Simulation summary

We ran r2SCAN on a thin film exposing the (110) face of PbSbO2I (about 11 Å thick (on the ordered crystal's own axes), with Cl for the outermost I) and found that its electron affinity is 3.13 eV.

We ran PBEsol on the bct elemental tin(001) surface [I4/mmm, no. 139] (6.7 Å film) and found that its ⟨d_NN⟩ is 3.038 Å, its height difference between the highest and lowest nuclei in the film is 4.341 Å and its minimum interatomic distance is 3.038 Å.

When Ni substituting for Pd in La2FePdO6 [R-3] (1 in 4) is calculated with r²SCAN+rVV10 (remark: not the ground state; doubtful: it includes the strain energy of another functional's geometry), the substitution energy is -1.94 eV.

We ran PBEsol on arsenopyrite-type rhodium diphosphide and found that its enthalpy of formation is -0.73 eV atom⁻¹.

When ordered In0.6Al0.4P0.2As0.8 [Imm2, no. 44] is calculated with LDA, the electron effective mass m* is 0.04 m_0.

We ran LDA on a neutral H interstitial in U3Ru2NiAl3 [P31m] (27-atom cell) and found that its D(E) averaged from about 0.4 eV below to about 0.4 eV above E_F is 1.789 states/eV per atom, its degree of spin polarisation around E_F is 39.43 %, its total spin moment per cell is 12.13 μ_B and its largest local spin magnetic moment μ_spin is 1.173 μ_B.

We ran r²SCAN+SOC on Ga substituting for As in ZrNi5As [P4/mmm] (1 in 4) and found that its D(E) averaged from about 0.4 eV below to about 0.4 eV above E_F is 0.380 states/eV per atom.

When undoped V2O5 (Pmmn) is measured, the band gap is 2.3 eV. We ran r2SCAN on H substituting for O (1-fold site) in α-V2O5 [Pmmn] (5% H) and found that its calculated max. energy gap near E_F is 1.695 eV and its calculated HOMO-LUMO gap is 0.000 eV.